As measured, Au5Sn (R32) has a band gap of 0 eV (a metal, no gap). Calculations on intermetallic Au5Sn (R32) with LDA (VWN) yield a calculated Eg of 0.00 eV.
With HSE, we obtain for AlB2N3 (I-4m2) (at 1.5 GPa) a calculated Eg of 4.58 eV.
Calculations on LaGaTeSe (Pmc21) with r²SCAN yield a calculated Eg of 0.54 eV.
Calculations on Ga3Al3P2Sb4 (P3m1) with optPBE-vdW yield a calculated Eg of 0.00 eV.